Computed values

[a collision-limit estimate on CCSD(T)//PBE0-D3(BJ)] gas-phase reaction [ZnCl(SMe)]2 → 2 ZnCl(SMe) (remark: not checked against measurements): log10 of an upper bound on the high-pressure rate constant in s⁻¹ (200 °C) = 4.3, log10 of an upper bound on the high-pressure rate constant in s⁻¹ (300 °C) = 6.9, log10 of an upper bound on the high-pressure rate constant in s⁻¹ (400 °C) = 8.8
[a collision-limit estimate on CCSD(T)//PBE0-D3(BJ)] the gas-phase reaction VCl3I → VCl3 + I (remark: not checked against measurements; the program warned about an electronic state): log10 of an upper bound on the high-pressure rate constant in s⁻¹ (200 °C) = -3.8, log10 of an upper bound on the high-pressure rate constant in s⁻¹ (300 °C) = -0.2, log10 of an upper bound on the high-pressure rate constant in s⁻¹ (400 °C) = 2.2
[a collision-limit estimate on ωB97M-V//PBE0-D3(BJ)] gas-phase reaction LaCp2(NHMe) → LaCp2 + NHMe (remark: not checked against measurements): log10 of an upper bound on the high-pressure rate constant in s⁻¹ (200 °C) = -22.8, log10 of an upper bound on the high-pressure rate constant in s⁻¹ (300 °C) = -15.6, log10 of an upper bound on the high-pressure rate constant in s⁻¹ (400 °C) = -10.6
[a collision-limit estimate on r2SCAN-D4//PBE0-D3(BJ)] gas-phase reaction SnCl3(NEt2) → SnCl2(NEt2) + Cl (remark: not checked against measurements): log10 of an upper bound on the high-pressure rate constant in s⁻¹ (200 °C) = -16.9, log10 of an upper bound on the high-pressure rate constant in s⁻¹ (300 °C) = -10.9, log10 of an upper bound on the high-pressure rate constant in s⁻¹ (400 °C) = -6.7
[a collision-limit estimate on ωB97M-V//PBE0-D3(BJ)] gas-phase reaction ZrCpI3 → ZrCpI2 + I (remark: not checked against measurements): log10 of an upper bound on the high-pressure rate constant in s⁻¹ (200 °C) = -15.8, log10 of an upper bound on the high-pressure rate constant in s⁻¹ (300 °C) = -10.1, log10 of an upper bound on the high-pressure rate constant in s⁻¹ (400 °C) = -6.1
[a collision-limit estimate on ωB97M(2)//PBE0-D3(BJ)] gas-phase reaction [In(OEt)3]2 → 2 In(OEt)3 (remark: not checked against measurements): log10 of an upper bound on the high-pressure rate constant in s⁻¹ (200 °C) = -4.7, log10 of an upper bound on the high-pressure rate constant in s⁻¹ (300 °C) = -0.2, log10 of an upper bound on the high-pressure rate constant in s⁻¹ (400 °C) = 2.9
[a collision-limit estimate on CCSD(T)//PBE0-D3(BJ)] the gas-phase reaction SeMe(CF3) → SeMe + CF3 (remark: not checked against measurements): log10 of an upper bound on the high-pressure rate constant in s⁻¹ (200 °C) = -11.4, log10 of an upper bound on the high-pressure rate constant in s⁻¹ (300 °C) = -6.2, log10 of an upper bound on the high-pressure rate constant in s⁻¹ (400 °C) = -2.6
[a collision-limit estimate on ωB97M-V//PBE0-D3(BJ)] gas-phase reaction AsMe2(NEtMe) → AsMe2 + NEtMe (remark: not checked against measurements): log10 of an upper bound on the high-pressure rate constant in s⁻¹ (200 °C) = -5.8, log10 of an upper bound on the high-pressure rate constant in s⁻¹ (300 °C) = -1.4, log10 of an upper bound on the high-pressure rate constant in s⁻¹ (400 °C) = 1.7
[a collision-limit estimate on ωB97M-V//PBE0-D3(BJ)] gas-phase reaction SiH3(hfac) → SiH3 + hfac, hfac: hexafluoroacetylacetonato (remark: not checked against measurements): log10 of an upper bound on the high-pressure rate constant in s⁻¹ (200 °C) = -25.7, log10 of an upper bound on the high-pressure rate constant in s⁻¹ (300 °C) = -17.9, log10 of an upper bound on the high-pressure rate constant in s⁻¹ (400 °C) = -12.3
[a collision-limit estimate on ωB97M-V//PBE0-D3(BJ)] gas-phase reaction Ga(nBu)Cl2 → GaCl2 + nBu (remark: not checked against measurements): log10 of an upper bound on the high-pressure rate constant in s⁻¹ (200 °C) = -13.4, log10 of an upper bound on the high-pressure rate constant in s⁻¹ (300 °C) = -7.5, log10 of an upper bound on the high-pressure rate constant in s⁻¹ (400 °C) = -3.4
[a collision-limit estimate on ωB97M-V//PBE0-D3(BJ)] the gas-phase reaction Zn(dmap)2 → Zn(dmap) + dmap, dmap: 1-dimethylamino-2-propoxo (remark: not checked against measurements; unsure, as CCSD(T) disagrees): log10 of an upper bound on the high-pressure rate constant in s⁻¹ (200 °C) = -24.5, log10 of an upper bound on the high-pressure rate constant in s⁻¹ (300 °C) = -16.4, log10 of an upper bound on the high-pressure rate constant in s⁻¹ (400 °C) = -10.7
[a collision-limit estimate on CCSD(T)//PBE0-D3(BJ)] the gas-phase reaction WF5(NH2) → WF5 + NH2 (remark: not checked against measurements): log10 of an upper bound on the high-pressure rate constant in s⁻¹ (200 °C) = -17.4, log10 of an upper bound on the high-pressure rate constant in s⁻¹ (300 °C) = -11.1, log10 of an upper bound on the high-pressure rate constant in s⁻¹ (400 °C) = -6.6
[a collision-limit estimate on ωB97M-V//PBE0-D3(BJ)] gas-phase reaction SeCl(NH2) → SeCl + NH2 (remark: not checked against measurements): log10 of an upper bound on the high-pressure rate constant in s⁻¹ (200 °C) = -10.8, log10 of an upper bound on the high-pressure rate constant in s⁻¹ (300 °C) = -5.9, log10 of an upper bound on the high-pressure rate constant in s⁻¹ (400 °C) = -2.5
[a collision-limit estimate on PBE0-D3(BJ)] gas-phase reaction PCl2 → PCl + Cl (remark: not checked against measurements): log10 of an upper bound on the high-pressure rate constant in s⁻¹ (200 °C) = -20.4, log10 of an upper bound on the high-pressure rate constant in s⁻¹ (300 °C) = -14.1, log10 of an upper bound on the high-pressure rate constant in s⁻¹ (400 °C) = -9.7
[a collision-limit estimate on r2SCAN-D4//PBE0-D3(BJ)] gas-phase reaction V(tBu)4 → V(tBu)3 + tBu (remark: not checked against measurements): log10 of an upper bound on the high-pressure rate constant in s⁻¹ (200 °C) = 7.7, log10 of an upper bound on the high-pressure rate constant in s⁻¹ (300 °C) = 10.0, log10 of an upper bound on the high-pressure rate constant in s⁻¹ (400 °C) = 11.6
[a collision-limit estimate on PBE0-D3(BJ)] gas-phase reaction Ti(OMe)4(NH3) → Ti(OMe)4 + NH3 (remark: not checked against measurements; at the collision or kT/h limit): log10 of an upper bound on the high-pressure rate constant in s⁻¹ (300 °C) = 13.1, log10 of an upper bound on the high-pressure rate constant in s⁻¹ (400 °C) = 13.1